At the transition-state theory on HSE06-D3(BJ)//r2SCAN+rVV10 level, the reaction H* + H* → H2(g) (recombinative desorption) at neighbouring atoms of two dimers in one row (Si-H and Si-H) on H-terminated Si(001)-(2×1) under −1.5% in-plane strain (2.29 nm² cell) (remark: r2SCAN+rVV10 missed its lab check on barriers) shows a log10 k (k in s⁻¹) at 400 °C of -2.9, a log10 k (k in s⁻¹) at 600 °C of 1.1, a log10 k (k in s⁻¹) at 800 °C of 3.5 and a log10 k (k in s⁻¹) at 1000 °C of 5.2.
At the transition-state theory on rev-vdW-DF2//r2SCAN+rVV10 level, the etch step (*O)SiF3 + *Si-F → *O-*Si + SiF4(g) (SiF4 leaving, with a neighbour's F; once the site has reacted with 2 HF) on F-covered α-cristobalite SiO2(101), 4.9 F per nm² (1.63 nm² cell) (remark: r2SCAN+rVV10 missed its lab check on barriers; a lower path may exist) shows a log10 k for crossing the barrier at 25 °C (k in s⁻¹) of -37.7, a log10 k for crossing the barrier at 250 °C (k in s⁻¹) of -16.4 and a log10 k for crossing the barrier at 600 °C (k in s⁻¹) of -5.1.
According to transition-state theory on HSE06-D3(BJ)//r2SCAN+rVV10, the reaction Cl* + H* → HCl(g) (recombinative desorption) at neighbouring atoms of two dimers in one row (Si-Cl and Ge-H) on otherwise clean Si0.5Ge0.5(001)-2×1 with its in-plane lattice constant fixed to that of Si (strain −2.0%) (2.36 nm² cell) (remark: r2SCAN+rVV10 missed its lab check on barriers; one random arrangement of the alloy; the products lie above the transition state; the saddle may be that of another motion) has a log10 k (k in s⁻¹) at 400 °C of 0.7, a log10 k (k in s⁻¹) at 600 °C of 3.7, a log10 k (k in s⁻¹) at 800 °C of 5.6 and a log10 k (k in s⁻¹) at 1000 °C of 6.8.